Calculated properties

crystal & space group & system & functional & result & measured \\
\hline
Ba3In2O6 & I4/mmm & biaxially strained by -2.4% in the (001) plane, cell otherwise fixed & r²SCAN & optical absorption threshold at 10 per micron 4.275 eV; RI at 589 nm 2.210; extinction coefficient k at 589 nm 0.004; RI at 193 nm 2.394; extinction coefficient k at 193 nm 0.721 & - \\
RuO4 & C2/c & under uniaxial strain of +1.5% in the [100] direction, other dimensions fixed & r²SCAN+D3(BJ) & optical absorption threshold at 10 per micron 2.821 eV; reflectance R at λ = 589 nm 22.82 %; RI at 589 nm 2.829; extinction coefficient k at 589 nm 0.000; RI at 193 nm 1.764; extinction coefficient k at 193 nm 1.459 & - \\
Ag2HfSO6 & R3 & - & PBEsol & optical absorption threshold at 10 per micron 2.676 eV; reflectance R at λ = 589 nm 18.30 %; RI at 589 nm 2.475; extinction coefficient k at 589 nm 0.201; RI at 193 nm 2.143; extinction coefficient k at 193 nm 0.886 & - \\
CaGe2O5 & P-1 & - & PBEsol & optical absorption threshold at 10 per micron 4.359 eV; reflectance R at λ = 589 nm 11.89 %; RI at 589 nm 2.052; extinction coefficient k at 589 nm 0.000; RI at 193 nm 2.332; extinction coefficient k at 193 nm 0.595 & - \\
BaLuCuTe3 & Cmcm & - & PBEsol & optical absorption threshold at 10 per micron 2.203 eV; reflectance R at λ = 589 nm 36.87 %; RI at 589 nm 4.060; extinction coefficient k at 589 nm 0.348; RI at 193 nm 1.492; extinction coefficient k at 193 nm 2.167 & - \\
beta-SnS & - & +0.8% strain applied along the [010] axis & HSE06 & optical absorption threshold at 10 per micron 1.756 eV; reflectance R at λ = 589 nm 46.04 %; RI at 589 nm 4.936; extinction coefficient k at 589 nm 1.164; RI at 193 nm 1.425; extinction coefficient k at 193 nm 2.046 & unstrained SnS (orthorhombic): refractive index 3.6 (single crystal, infrared, extrapolated to zero wavelength, excluding lattice and free-carrier parts, infrared reflection) \\
AlAsSiS & P3m1 & +1% biaxial strain in the (0001) plane, other dimensions held & rMGGAC & optical absorption threshold at 10 per micron 3.168 eV; reflectance R at λ = 589 nm 22.34 %; RI at 589 nm 2.793; extinction coefficient k at 589 nm 0.000; RI at 193 nm 2.162; extinction coefficient k at 193 nm 1.736 & - \\
O3-NaScO2 & R-3m & - & HSE06 & optical absorption threshold at 10 per micron 6.577 eV; reflectance R at λ = 589 nm 8.353 %; RI at 589 nm 1.813; extinction coefficient k at 589 nm 0.000; RI at 193 nm 2.493; extinction coefficient k at 193 nm 0.015 & - \\
high-pressure clinoenstatite (MgSiO3) & - & - & mBEEF & optical absorption threshold at 10 per micron 7.611 eV; reflectance R at λ = 589 nm 5.833 %; RI at 589 nm 1.637; extinction coefficient k at 589 nm 0.000; RI at 193 nm 1.836; extinction coefficient k at 193 nm 0.020 & MgSiO3 (clinoenstatite): refractive index 1.654 (at 589 nm, single value for biaxial crystal) \\
CuAlS2 & Pmn21 & - & r²SCAN & optical absorption threshold at 10 per micron 2.838 eV; reflectance R at λ = 589 nm 23.81 %; RI at 589 nm 2.891; extinction coefficient k at 589 nm 0.197 & CuAlS2 (chalcopyrite, I-42d): refractive index 2.4 \\
Mg6Cd2Zn4Te3Se9 & Pm & - & r²SCAN & optical absorption threshold at 10 per micron 3.239 eV; reflectance R at λ = 589 nm 19.67 %; RI at 589 nm 2.590; extinction coefficient k at 589 nm 0.092; RI at 193 nm 2.217; extinction coefficient k at 193 nm 1.936 & - \\
CsCuC2 & P4/mmm & fixed RbCuC2 cell & PBEsol & optical absorption threshold at 10 per micron 2.255 eV; reflectance R at λ = 589 nm 17.21 %; RI at 589 nm 2.332; extinction coefficient k at 589 nm 0.406; RI at 193 nm 1.784; extinction coefficient k at 193 nm 0.323 & - \\
NaLi2MoO4 & I-42m & - & r²SCAN & optical absorption threshold at 10 per micron 4.713 eV; reflectance R at λ = 589 nm 13.20 %; RI at 589 nm 2.100; extinction coefficient k at 589 nm 0.261; RI at 193 nm 2.647; extinction coefficient k at 193 nm 0.847 & - \\
Pb2Cd3SnS6 & P3m1 & - & PBEsol & optical absorption threshold at 10 per micron 1.344 eV; reflectance R at λ = 589 nm 45.63 %; RI at 589 nm 4.481; extinction coefficient k at 589 nm 1.711; RI at 193 nm 1.234; extinction coefficient k at 193 nm 1.685 & - \\
SnS3 & P21/m & at 1.5 GPa & r²SCAN+rVV10 & optical absorption threshold at 10 per micron 1.068 eV; reflectance R at λ = 589 nm 40.84 %; RI at 589 nm 3.363; extinction coefficient k at 589 nm 1.924; RI at 193 nm 1.747; extinction coefficient k at 193 nm 1.812 & - \\
CdAs2 & I4122 & biaxially strained by +2% in the (110) plane, cell otherwise fixed & r²SCAN+D3(BJ) & optical absorption threshold at 10 per micron 1.742 eV; reflectance R at λ = 589 nm 43.75 %; RI at 589 nm 4.644; extinction coefficient k at 589 nm 1.082; RI at 193 nm 1.233; extinction coefficient k at 193 nm 2.189 & - \\
Cd5S4Se & I4/m & -1% strain applied along the [001] axis & mBJ & optical absorption threshold at 10 per micron 3.416 eV; reflectance R at λ = 589 nm 21.52 %; RI at 589 nm 2.731; extinction coefficient k at 589 nm 0.002; RI at 193 nm 1.757; extinction coefficient k at 193 nm 1.725 & - \\
Mg2CuGaSe4 & I-4 & external pressure of 4 GPa & HSE06 & optical absorption threshold at 10 per micron 3.548 eV; reflectance R at λ = 589 nm 17.69 %; RI at 589 nm 2.452; extinction coefficient k at 589 nm 0.000; RI at 193 nm 2.546; extinction coefficient k at 193 nm 1.278 & - \\
CdHgGe2P3As & P1 & - & r²SCAN+rVV10 & optical absorption threshold at 10 per micron 1.698 eV; reflectance R at λ = 589 nm 43.36 %; RI at 589 nm 4.258; extinction coefficient k at 589 nm 1.558; RI at 193 nm 1.454; extinction coefficient k at 193 nm 2.354 & - \\
CrS2 & Fmm2 & - & r²SCAN+D3(BJ) & optical absorption threshold at 10 per micron 1.135 eV; reflectance R at λ = 589 nm 46.57 %; RI at 589 nm 4.441; extinction coefficient k at 589 nm 1.908; RI at 193 nm 0.819; extinction coefficient k at 193 nm 1.840 & - \\
CsCaSbCl6 & P312 & - & revTPSS & optical absorption threshold at 10 per micron 3.722 eV; reflectance R at λ = 589 nm 9.607 %; RI at 589 nm 1.898; extinction coefficient k at 589 nm 0.000; RI at 193 nm 0.408; extinction coefficient k at 193 nm 0.739 & - \\
MgHfSi2O7 & C2 & - & sX-LDA & optical absorption threshold at 10 per micron 7.270 eV; reflectance R at λ = 589 nm 6.965 %; RI at 589 nm 1.717; extinction coefficient k at 589 nm 0.000; RI at 193 nm 1.988; extinction coefficient k at 193 nm 0.003 & - \\
Ba2BiSbO6 & R-3 & -0.5% biaxial strain in the (0001) plane & r²SCAN & optical absorption threshold at 10 per micron 3.305 eV; reflectance R at λ = 589 nm 15.97 %; RI at 589 nm 2.332; extinction coefficient k at 589 nm 0.000; RI at 193 nm 2.184; extinction coefficient k at 193 nm 0.828 & - \\
LuCuO3 & Pbcm & sheared by +2.25% between the [010] and [001] axes & sX-LDA & optical absorption threshold at 10 per micron 3.162 eV; reflectance R at λ = 589 nm 20.29 %; RI at 589 nm 2.639; extinction coefficient k at 589 nm 0.000; RI at 193 nm 1.592; extinction coefficient k at 193 nm 0.569 & - \\